Simulation summary

gaseous WBr
functional: PBE0-D3(BJ)
energy of the broken-symmetry quartet relative to the sextet: 84.0 kJ/mol

gaseous FeF
functional: PBE0-D3(BJ)
remark: a ground state's spin is unsure
energy of the broken-symmetry quartet relative to the sextet: 32.6 kJ/mol